Computed values

With HSE06, we obtain for the (110) surface plane of CoPt5Ni4 in P4/mmm (3.8 Å film) a density of states within about 0.2 eV of the Fermi level of 0.358 states/eV per atom, a spin polarisation near the Fermi level of -22.37 % and a largest spin moment on one atom of 2.480 μB.
With PBEsol, we obtain for the (001) surface plane of La2NTe in P4/nmm (9.3 Å film) a density of states within about 0.2 eV of the Fermi level of 0.488 states/eV per atom.
Calculations on the (10-10) surface plane of TaMoAs2 in P-3m1 (8.6 Å film) with MS-PBEl yield a density of states within about 0.2 eV of the Fermi level of 0.761 states/eV per atom.
With PBEsol, we obtain for the (100) surface plane of Rh4Pt5 in I4/mmm (8.2 Å film) a density of states within about 0.2 eV of the Fermi level of 1.993 states/eV per atom.
Calculations on the (10-10) surface of Sc2ZrO in P63/mmc (10.9 Å film) with HSE06 yield a density of states within about 0.2 eV of the Fermi level of 0.741 states/eV per atom.
With HSE06, we obtain for the (100) surface plane of MgLa2Co2 in C2/m (8.7 Å film) a density of states within about 0.2 eV of the Fermi level of 0.476 states/eV per atom.
With r2SCAN, we obtain for the (010) surface plane of Sr2Ni2As2N in C2/m (9.9 Å film) a density of states within about 0.2 eV of the Fermi level of 0.552 states/eV per atom.
Calculations on the (11-20) surface plane of SrPdP in P63/mmc (8.2 Å film) with r²SCAN+SOC yield a density of states within about 0.2 eV of the Fermi level of 0.626 states/eV per atom.
Calculations on the (010) surface plane of NiCu4Al2 in Cm (8.9 Å film) with HSEsol yield a density of states within about 0.2 eV of the Fermi level of 0.249 states/eV per atom.
Calculations on TaWMo2 in Immm with PBEsol yield a density of states within about 0.2 eV of the Fermi level of 0.417 states/eV per atom, a mean Fermi velocity of 7.692 10⁵ m/s, a shear modulus (Hill average) of 122.5 GPa, a Young's modulus (Hill average) of 319.8 GPa, a Poisson's ratio (Hill average) of 0.305 and a longitudinal speed of sound in a polycrystal of 5.484 km/s.
Calculations on the (100) surface plane of SrMgGaGe2 in I-4m2 (8.6 Å film) with PBEsol yield a density of states within about 0.2 eV of the Fermi level of 0.467 states/eV per atom.
Calculations on the (100) surface plane of HfRu2Si2 in I4/mmm (8.1 Å film) with r²SCAN-L yield a density of states within about 0.2 eV of the Fermi level of 0.560 states/eV per atom.
With PBEsol, we obtain for the (110) surface plane of Y4NbN5 in I4 (5.3 Å film) a density of states within about 0.2 eV of the Fermi level of 0.527 states/eV per atom.
With TM, we obtain for the (0001) surface plane of PtCu3 in P63/mmc (10.6 Å film) (remark: doubtful) a density of states within about 0.2 eV of the Fermi level of 0.425 states/eV per atom.
Calculations on RuNi2Cu2 in R-3m with LDA yield a density of states within about 0.2 eV of the Fermi level of 0.879 states/eV per atom.
Calculations on the (001) surface plane of orthorhombic NiSi in Pnma (13.8 Å film) with HSEsol yield a density of states within about 0.2 eV of the Fermi level of 0.260 states/eV per atom.
Calculations on the (110) surface plane of ScHfCoZn in P4mm (9.0 Å film) with r²SCAN+rVV10 yield a density of states within about 0.2 eV of the Fermi level of 0.639 states/eV per atom, a spin polarisation near the Fermi level of 6.63 % and a largest spin moment on one atom of 1.453 μB.
Calculations on the (100) surface plane of ordered LaP0.2As0.8 in Immm (6.5 Å film) with PBEsol yield a density of states within about 0.2 eV of the Fermi level of 0.549 states/eV per atom.
Calculations on the (110) surface plane of Sc4RhPd3 in P4/mmm (11.3 Å film) with r²SCAN+SOC (remark: doubtful) yield a density of states within about 0.2 eV of the Fermi level of 0.597 states/eV per atom.
Calculations on a (11-20)-oriented film of HgBiAs (about 8 Å thick, with In for the outermost Hg) with PBEsol yield a density of states within about 0.2 eV of the Fermi level of 0.250 states/eV per atom.
Calculations on Zr2Ti2BiSb in I4mm with PBEsol yield a density of states within about 0.2 eV of the Fermi level of 0.641 states/eV per atom, a shear modulus (Hill average) of 42.87 GPa, a Young's modulus (Hill average) of 114.9 GPa, an elastic constant C11 of 157.7 GPa, an elastic constant C12 of 100.6 GPa and an elastic constant C13 of 92.40 GPa.
With vdW-DF2, we obtain for the (001) surface plane of Pd4Te in P-421c (14.4 Å film) a density of states within about 0.2 eV of the Fermi level of 0.624 states/eV per atom.
Calculations on the (10-11) surface plane of PtAg2 in P-3m1 (11.4 Å film) with PBEsol yield a density of states within about 0.2 eV of the Fermi level of 0.395 states/eV per atom.
With r2SCAN, we obtain for the (101) surface plane of VCr4Al in P4/mmm (8.2 Å film) (remark: doubtful: the run may have ended in a false, metastable or unconverged electronic or spin state) a density of states within about 0.2 eV of the Fermi level of 0.765 states/eV per atom, a spin polarisation near the Fermi level of -13.68 % and a largest spin moment on one atom of 2.295 μB.
Calculations on the (110) surface plane of Ti2Nb2CN3 in P4/mmm (6.5 Å film) with HISS (remark: doubtful) yield a density of states within about 0.2 eV of the Fermi level of 0.304 states/eV per atom.
Calculations on the (10-10) surface plane of MgLaPd in P-62m (13.2 Å film) with HISS yield a density of states within about 0.2 eV of the Fermi level of 0.676 states/eV per atom.
With MS-B86bl, we obtain for the (111) surface plane of Cu3Sn in Pm-3m (11.0 Å film) (remark: doubtful) a density of states within about 0.2 eV of the Fermi level of 0.340 states/eV per atom.
Calculations on the (11-20) surface plane of Pt2Cu3Al2 in R3m (6.9 Å film) with HSE06 yield a density of states within about 0.2 eV of the Fermi level of 0.355 states/eV per atom.
Calculations on SrMgHfPt2 in I-4m2 with TM yield a density of states within about 0.2 eV of the Fermi level of 0.623 states/eV per atom.
With r2SCAN, we obtain for Ba2Cu3O5 in Immm a density of states within about 0.2 eV of the Fermi level of 0.287 states/eV per atom.
With r2SCAN, we obtain for ordered ScSe0.8S0.2 in I4/m a density of states within about 0.2 eV of the Fermi level of 0.412 states/eV per atom.
Calculations on the (110) surface plane of PdCrO4 in I41md (8.9 Å film) with r²SCAN+rVV10 yield a density of states within about 0.2 eV of the Fermi level of 0.182 states/eV per atom, a spin polarisation near the Fermi level of 99.39 % and a largest spin moment on one atom of 1.870 μB.